Calculated properties

C10H7N3 in P-1, triclinic was studied in rVV10 (remark: doubtful), where its electron effective mass equals 3.64 m_e.